Calculated properties

ωB97M-V//r2SCAN+rVV10 gives the reaction Hf* + 4 F* + Sn(acac)2(g) → Hf vacancy + HfF3(acac)(g) + SnF(acac)(g) at a top Hf atom (originally bonded to already come out onto the surface, 6.3 Å from its site, and has 6 F) on HfO₂(-111) (monoclinic, fluorinated surface, 18.3 F/nm²) (1.31 nm² cell of a rebuilt version of the surface) (remark: r2SCAN+rVV10 missed its lab check on which materials etch; the surface has many rebuilt forms, and lower ones may exist; the surface is metastable, as it has a lower form) an overall reaction energy per atom removed of 2.42 eV.

r2SCAN ΔSCF on r2SCAN+rVV10 geometries gives a Si atom (in C3H9Si; bonded to 3 C, and to O of the surface) of reacted SiMe3(NHSiMe3) (split into C3H9Si (on O) and C3H10NSi (on Zr)) on clean monoclinic ZrO₂(-111) slab (surface concentration Γ = 0.75 nm⁻²) (remark: its lab check passed, but had no case like this; other products may be lower) a core-level Si 2p3/2 binding energy (from the vacuum level of the adsorbate-free surface, calibrated to one measured line) of 105.84 eV.

TASK on r2SCAN geometries predicts that the (10-10) inversion domain boundary with the IDB* structure in beryllium oxide (BeO) (P6₃mc, #186) (2% biaxial compressive strain in the plane, periodic repeat of 30 Å) (remark: not checked against measurements) has a calculated band gap narrowing of 0.043 eV, a valence band edge relative to the perfect crystal's of 0.035 eV and a conduction band edge relative to the perfect crystal's of -0.008 eV.

r2SCAN ΔSCF on r2SCAN+rVV10 geometries gives a C atom (in C9H24HfN3; bonded to 2 H, N and C; one of 3 alike) of the adsorbed product of the step N-H* + Hf(NEtMe)4 → N-Hf(NEtMe)3* + HNEtMe on AlN(10-10) with one NH₂ on each surface Al atom and one H on each surface N atom (surface concentration Γ = 1.08 nm⁻²) (remark: not checked against measurements; the product may have lower forms) a core-level C 1s binding-energy shift (relative to C bonded to 2 H, N and C in gaseous Hf(NEtMe)4) of -1.58 eV, an initial-state part of the C 1s shift (relative to C bonded to 2 H, N and C in gaseous Hf(NEtMe)4) of -0.46 eV and a final-state (screening) part of the C 1s shift (relative to C bonded to 2 H, N and C in gaseous Hf(NEtMe)4) of -1.12 eV.